r²SCANh predicts that Zn5Ti4Ta2O18 (space group R-3) has a formation energy per atom of -2.71 eV per atom.
r²SCAN+rVV10 predicts that NaTaTe$_{2}$ (space group P6$_{3}$/mmc) has a V/N of 24.8 Å^3/atom.
r2SCAN meta-GGA gives CuPt-ordered Ga2AsP (space group R3m) a bulk modulus B of 80 GPa.
r2SCAN meta-GGA predicts that the (311) Ni$_{2}$TiIn surface (space group Fm$\bar{3}$m) (no spin) has a surface energy γ of 1.98 J/m².
HSE06 hybrid DFT predicts that ErOF (space group P2$_{1}$/c) (remark: 4f levels left out) has a theoretical band gap E$_{g}$ of 6.60 eV.
r2SCAN meta-GGA predicts that WZnAl$_{2}$ (space group I4/mmm) has a bulk modulus B of 165 GPa.
r²SCAN+U gives dolomite (CaMg(CO$_{3}$)$_{2}$) a modulus of rigidity (G) of 48 GPa and a Young's modulus E of 123 GPa. Experimentally, it has a shear modulus of 45 GPa (dolomite, isotropic polycrystalline average) and a Young's modulus of 116.6 GPa (dolomite).
r²SCAN with spin-orbit coupling gives InGa$_{3}$Sb$_{3}$As (space group Pmn2$_{1}$) a conduction-band-edge spin splitting calculated with r²SCAN of 0.000 meV, a r²SCAN linear spin-splitting constant α$_{CBM}$ of 0.39 eV Å, a r2SCAN Rashba fraction of the CBM spin texture of 41 %, a fraction of the CBM spin texture along a single axis (r2SCAN) of 99 %, an overall uniaxial spin fraction at the conduction band minimum in r²SCAN of 99 % and a valley splitting Δ$_{v}$ of the valence band edge at the r²SCAN level of 0.000 meV.
r2SCAN meta-GGA predicts that RbLa$_{4}$As$_{2}$Te$_{3}$ (space group R3m) has a formation energy per atom of -1.80 eV per atom.
r2SCAN meta-GGA predicts that GaO (space group Pbca) has a theoretical band gap E$_{g}$ of 2.32 eV.
r2SCAN meta-GGA predicts that BaMn$_{4}$FeGe$_{3}$ (space group P4/mmm) has a V/N of 18.7 Å^3/atom.
r2SCAN meta-GGA predicts that ScTi$_{2}$B$_{6}$ (space group R$\bar{3}$m) has a formation energy per atom of -1.03 eV per atom.